DFT results

## amorphous In-Zn mixed oxide with a molar In-to-Zn ratio of 2:1, O atom (bonded to 2 In and 2 Zn at 2.00 to 2.19 Å), sample 5, generated by quenching, no defect introduced
LAK on r2SCAN geometries results
remark: such values missed their lab check; a learned potential made the glass
nuclear quadrupole coupling constant C_Q of ¹⁷O: 2.44 MHz

## amorphous In-Ga mixed oxide with a molar In-to-Ga ratio of 3:1, O atom (bonded to 4 In at 2.08 to 2.52 Å), sample 7, generated by quenching, no defect introduced
r2SCAN with semicore states results
remark: such values missed their lab check; a learned potential made the glass
nuclear quadrupole coupling constant C_Q of ¹⁷O: 3.37 MHz

## amorphous Ga-Zn mixed oxide with a molar Ga-to-Zn ratio of 1:1, O atom (bonded to 2 Ga and 1 Zn; 3.45 Å from the defect) at interstitial H (charge -1; as a hydroxyl; nearest metals Zn at 2.4 Å, Zn at 2.5 Å, Ga at 2.6 Å, Ga at 2.7 Å and Zn at 2.7 Å)
HSE06 on r2SCAN geometries results
remark: such values missed their lab check; a learned potential made the glass; metals trap two of the electrons; includes a lasting rearrangement of the glass
nuclear quadrupole coupling constant C_Q of ¹⁷O: 4.44 MHz

## amorphous In-Zn mixed oxide with a molar In-to-Zn ratio of 1:5, O atom (bonded to 4 Zn at 1.92 to 2.11 Å), sample 5, generated by quenching, no defect introduced
LAK on r2SCAN geometries results
remark: such values missed their lab check; a learned potential made the glass
nuclear quadrupole coupling constant C_Q of ¹⁷O: -2.27 MHz

## amorphous Ga-Zn mixed oxide with a molar Ga-to-Zn ratio of 2:1, O atom (bonded to 3 Ga; 3.21 Å from the defect) at interstitial H (charge +1; as a hydroxyl; nearest metals Zn at 2.4 Å, Ga at 2.5 Å, Ga at 2.8 Å, Ga at 2.8 Å and Ga at 2.9 Å)
DFT (r2SCAN) results
remark: such values missed their lab check; a learned potential made the glass; includes a lasting rearrangement of the glass
nuclear quadrupole coupling constant C_Q of ¹⁷O: 5.22 MHz
EFG tensor asymmetry: 0.30

## amorphous In-Ga mixed oxide with a molar In-to-Ga ratio of 1:2, O atom (bonded to 1 In and 2 Ga at 1.90 to 2.18 Å), sample 7, generated by quenching, no defect introduced
r2SCAN with semicore states results
remark: such values missed their lab check; a learned potential made the glass
nuclear quadrupole coupling constant C_Q of ¹⁷O: -3.66 MHz

## amorphous Ga2O3 (a-Ga2O3), O atom (bonded to 3 Ga; 2.65 Å from the defect) (the lower in coupling of 2 such) at an O vacancy holding one H (charge +1; as H on metal; the missing O was bonded to 3 Ga; nearest metals Ga at 1.9 Å, Ga at 1.9 Å, Ga at 2.2 Å, Ga at 3.2 Å and Ga at 3.4 Å)
LAK on r2SCAN geometries results
remark: such values missed their lab check; a learned potential made the glass; the sign means little, as η is near 1
nuclear quadrupole coupling constant C_Q of ¹⁷O: -4.25 MHz

## amorphous In-Zn oxide (In:Zn = 1:2), O atom (bonded to 4 In; 3.65 Å from the defect) at interstitial H (charge -1; as H on metal; nearest metals Zn at 1.6 Å, In at 1.9 Å, Zn at 2.1 Å, Zn at 2.6 Å and Zn at 3.2 Å)
LAK on r2SCAN geometries results
remark: such values missed their lab check; a learned potential made the glass; usually not the lowest form at this charge; the sign means little, as η is near 1
nuclear quadrupole coupling constant C_Q of ¹⁷O: -0.68 MHz

## amorphous Ga-Zn mixed oxide with a molar Ga-to-Zn ratio of 1:5, O atom (bonded to 1 Ga and 2 Zn; 3.60 Å from the defect) at an O vacancy holding two H (charge +2; as one H on metal and a hydroxyl; the missing O was bonded to 1 Ga and 3 Zn; nearest metals Ga at 1.7 Å, Zn at 2.1 Å, Zn at 2.1 Å, Zn at 2.3 Å and Zn at 3.4 Å)
DFT (r2SCAN) results
remark: such values missed their lab check; a learned potential made the glass
nuclear quadrupole coupling constant C_Q of ¹⁷O: 4.95 MHz
EFG tensor asymmetry: 0.65

## amorphous In-Zn mixed oxide with a molar In-to-Zn ratio of 1:3, O atom (bonded to 1 In and 3 Zn; 3.87 Å from the defect) at two interstitial H from a split H2 (charge 0; as one H on metal and a hydroxyl; the metals nearest to either H are Zn at 1.6 Å, Zn at 1.7 Å, Zn at 2.5 Å, Zn at 2.5 Å and In at 2.7 Å)
LAK on r2SCAN geometries results
remark: such values missed their lab check; a learned potential made the glass; includes a lasting rearrangement of the glass
nuclear quadrupole coupling constant C_Q of ¹⁷O: -1.22 MHz

## amorphous In-Zn mixed oxide with a molar In-to-Zn ratio of 1:1, O atom (bonded to 2 In and 1 Zn; 3.68 Å from the defect) at an O vacancy (charge 0; the missing O was bonded to 3 In; nearest metals In at 2.0 Å, In at 2.3 Å, In at 2.6 Å, Zn at 3.2 Å and Zn at 3.3 Å)
DFT (r2SCAN) results
remark: such values missed their lab check; a learned potential made the glass; it may ionize in a larger cell
nuclear quadrupole coupling constant C_Q of ¹⁷O: 5.11 MHz
EFG tensor asymmetry: 0.23

## amorphous Ga-Zn mixed oxide with a molar Ga-to-Zn ratio of 5:1, O atom (bonded to 2 Ga and 1 Zn; 3.49 Å from the defect) at interstitial H (charge -1; as a hydroxyl; nearest metals Ga at 2.3 Å, Ga at 2.6 Å, Ga at 2.7 Å, Zn at 3.0 Å and Ga at 3.2 Å)
DFT (r2SCAN) results
remark: such values missed their lab check; a learned potential made the glass; metals trap two of the electrons; includes a lasting rearrangement of the glass
nuclear quadrupole coupling constant C_Q of ¹⁷O: 4.70 MHz
EFG tensor asymmetry: 0.70